Calculated properties

When substitutional Mn on the Hf site (Mn_Hf) in zircon-type HfSiO4 (overall spin moment 4 μB when the defect charge is +1, 3 μB when it is 0) is calculated with HISS + one-dimensional multiphonon theory with HSE06 coupling (remark: the spin is unsure; other routes probably dominate; such values missed their lab check badly, and real capture can be far faster), the direct multiphonon capture cross-section at 300 K (hole capture at charge 0) is 7.1e-17 cm².

We ran HSE06 + one-dimensional multiphonon theory on substitutional Sb on the Ga site (Sb_Ga) in zinc-blende GaP (F-43m) (overall spin moment 0 μB when the defect charge is +2, 1 μB when it is +1) (remark: from an extrapolated curve; other routes probably dominate; such values missed their lab check badly, and real capture can be far faster) and found that its direct multiphonon capture cross-section at 300 K (electron capture at charge +2) is 1.7e-23 cm², its direct multiphonon capture cross-section at 450 K (electron capture at charge +2) is 5.6e-22 cm², its direct multiphonon capture coefficient at 300 K (electron capture at charge +2) is 3.1e-16 cm³/s and its activation energy of the capture cross-section near 300 K (electron capture at charge +2) is 0.21 eV.

When a defect pair of a vacant Ga site and an As-on-Ga antisite defect (Va_Ga–As_Ga) in ZB GaAs (overall spin moment 2 μB when the defect charge is +1, 1 μB when it is 0) is calculated with DD-r2SCAN + one-dimensional multiphonon theory with HSE06 coupling (remark: the same atoms are lower as another defect; the spin is unsure; the carrier changes its orbital on the way; from an extrapolated curve; near or past the s-wave limit, so it only shows fast capture; such values missed their lab check badly, and real capture can be far faster), the direct multiphonon capture cross-section at 300 K (hole capture at charge 0) is 7.1e-14 cm².

When a defect pair of substitutional P on the Si site and substitutional P on the Si site (P_Si–P_Si) in low quartz (SiO2) (overall spin moment 1 μB when the defect charge is +1, 0 μB when it is 0) is calculated with HISS + one-dimensional multiphonon theory with HSE06 coupling (remark: one charge is never the lowest (negative U); one vibration describes it poorly; other routes probably dominate; such values missed their lab check badly, and real capture can be far faster), the direct multiphonon capture cross-section at 300 K (electron capture at charge +1) is 2.9e-17 cm².

When a substitutional Mg atom (Mg_C) in cubic diamond (C) (overall spin moment 3 μB when the defect charge is +1, 2 μB when it is 0) is calculated with r2SCAN + one-dimensional multiphonon theory with HSE06 coupling (remark: the carrier changes its orbital on the way; other routes probably dominate; such values missed their lab check badly, and real capture can be far faster), the direct multiphonon capture cross-section at 300 K (hole capture at charge 0) is 1.2e-19 cm².

We ran HISS + one-dimensional multiphonon theory with HSE06 coupling on a defect pair of a H interstitial defect and substitutional Ca on the Hf site (H_i–Ca_Hf) in monoclinic HfO2 (P21/c) (overall spin moment 1 μB when the defect charge is +2, 0 μB when it is +1) (remark: the same atoms are lower as another defect; the host also self-traps holes; from an extrapolated curve; such values missed their lab check badly, and real capture can be far faster) and found that its direct multiphonon capture cross-section at 300 K (hole capture at charge +1) is 1.9e-17 cm².

When Al on Si's site next to In on Si's site in diamond cubic Si (Fd-3m) (net spin 0 μB at charge 0 and 1 μB at charge -1) is calculated with DD-r2SCAN + one-dimensional multiphonon theory with HSE06 coupling (remark: from an extrapolated curve; such values missed their lab check badly, and real capture can be far faster), the direct multiphonon capture cross-section at 300 K (electron capture at charge 0) is 3.5e-18 cm².

We ran HISS + one-dimensional multiphonon theory with HSE06 coupling on a Pt interstitial defect (Pt_i) in alpha-Al2O3 (spin-polarized, total moment 1 μB at charge state -1 and 0 μB at charge state -2, not the lowest-energy structure but a metastable one at charge state -2) (remark: one charge is never the lowest (negative U); depends on where the coupling is taken; such values missed their lab check badly, and real capture can be far faster) and found that its direct multiphonon capture cross-section at 300 K (electron capture at charge -1) is 1.5e-17 cm².

When interstitial N in 3C-SiC (F-43m) (net spin 0 μB at charge +1 and 1 μB at charge 0) is calculated with HSE06 + one-dimensional multiphonon theory (remark: the spin is unsure; such values missed their lab check badly, and real capture can be far faster), the direct multiphonon capture cross-section at 300 K (hole capture at charge 0) is 2.7e-17 cm², the direct multiphonon capture cross-section at 150 K (hole capture at charge 0) is 3e-17 cm², the direct multiphonon capture cross-section at 450 K (hole capture at charge 0) is 3.3e-17 cm², the direct multiphonon capture coefficient at 300 K (hole capture at charge 0) is 2.4e-10 cm³/s and the activation energy of the capture cross-section near 300 K (hole capture at charge 0) is 0.01 eV.

We ran r2SCAN + one-dimensional multiphonon theory with HSE06 coupling on substitutional Al on the Y site (Al_Y) in cubic Y2O3 (6-fold O-coordinated Y site, mean distance 2.28 Å, total magnetic moment 2 μB for q = +2 and 1 μB for q = +1) (remark: one charge would lose its carrier to a band; the host also self-traps holes; from an extrapolated curve; such values missed their lab check badly, and real capture can be far faster) and found that its direct multiphonon capture cross-section at 300 K (hole capture at charge +1) is 2.2e-22 cm².

When substitutional Mn on the Zr site (Mn_Zr) in monoclinic ZrO2 (P21/c) (overall spin moment 3 μB when the defect charge is 0, 4 μB when it is -1) is calculated with HSE06 + one-dimensional multiphonon theory (remark: from an extrapolated curve; depends on where the coupling is taken; such values missed their lab check badly, and real capture can be far faster), the direct multiphonon capture cross-section at 300 K (electron capture at charge 0) is 3.3e-22 cm², the direct multiphonon capture cross-section at 150 K (electron capture at charge 0) is 4.2e-23 cm², the direct multiphonon capture cross-section at 450 K (electron capture at charge 0) is 3.4e-21 cm², the direct multiphonon capture coefficient at 300 K (electron capture at charge 0) is 2.2e-15 cm³/s and the activation energy of the capture cross-section near 300 K (electron capture at charge 0) is 0.13 eV.

We ran HISS + one-dimensional multiphonon theory with HSE06 coupling on substitutional Ta on the Hf site (Ta_Hf) in ordered Hf0.5Zr0.5O2 (Pc) (overall spin moment 0 μB when the defect charge is +1, 1 μB when it is 0) (remark: near or past the s-wave limit, so it only shows fast capture; such values missed their lab check badly, and real capture can be far faster) and found that its direct multiphonon capture cross-section at 300 K (electron capture at charge +1) is 1.2e-13 cm².

When substitutional Cu on the Ge site (Cu_Ge) in tetragonal GeO2 (overall spin moment 4 μB when the defect charge is +1, 3 μB when it is 0) is calculated with HISS + one-dimensional multiphonon theory with HSE06 coupling (remark: such values missed their lab check badly, and real capture can be far faster), the direct multiphonon capture cross-section at 300 K (hole capture at charge 0) is 1.9e-15 cm².

When a defect pair of a vacant Ga site and substitutional Zr on the Ga site (Va_Ga–Zr_Ga) in β-Ga2O3 (occupying the Ga(4 O, mean 1.84 Å) and Ga(6 O, mean 2.00 Å) sites, net magnetization 1 μB in charge state -1 and 0 μB in charge state -2, metastable configuration in charge states -1 and -2) is calculated with HSE06 + one-dimensional multiphonon theory (remark: one charge is never the lowest (negative U); such values missed their lab check badly, and real capture can be far faster), the direct multiphonon capture cross-section at 300 K (electron capture at charge -1) is 5.4e-19 cm², the direct multiphonon capture cross-section at 150 K (electron capture at charge -1) is 8.9e-20 cm², the direct multiphonon capture cross-section at 450 K (electron capture at charge -1) is 1.6e-18 cm², the direct multiphonon capture coefficient at 300 K (electron capture at charge -1) is 1.2e-11 cm³/s and the activation energy of the capture cross-section near 300 K (electron capture at charge -1) is 0.07 eV.

We ran r2SCAN + one-dimensional multiphonon theory with HSE06 coupling on a defect pair of substitutional Mn on the Ga site and substitutional Ca on the Ga site (Mn_Ga–Ca_Ga) in α-GaN (overall spin moment 4 μB when the defect charge is -1, 5 μB when it is -2) (remark: the pair isn't bound at some charges; from an extrapolated curve; other routes probably dominate; such values missed their lab check badly, and real capture can be far faster) and found that its direct multiphonon capture cross-section at 300 K (hole capture at charge -2) is 2.9e-23 cm².

When the N self-interstitial (N_i) in wurtzite AlN (overall spin moment 1 μB when the defect charge is -2, 0 μB when it is -3) is calculated with HISS + one-dimensional multiphonon theory with HSE06 coupling (remark: one charge is never the lowest (negative U); such values missed their lab check badly, and real capture can be far faster), the direct multiphonon capture cross-section at 300 K (electron capture at charge -2) is 3.3e-20 cm².

We ran DD-r2SCAN + one-dimensional multiphonon theory with HSE06 coupling on Fe on Zn's site in wurtzite ZnO (P63mc) (net spin 5 μB at charge +1 and 4 μB at charge 0) (remark: other routes probably dominate; such values missed their lab check badly, and real capture can be far faster) and found that its direct multiphonon capture cross-section at 300 K (electron capture at charge +1) is 3.1e-18 cm².

When substitutional vanadium on the Ti site in anatase TiO2 (I41/amd) (overall spin moment 1 μB when the defect charge is +2, 0 μB when it is +1) is calculated with DD-r2SCAN + one-dimensional multiphonon theory with HSE06 coupling (remark: the same atoms are lower as another defect; other routes probably dominate; such values missed their lab check badly, and real capture can be far faster), the direct multiphonon capture cross-section at 300 K (electron capture at charge +2) is 1.7e-19 cm².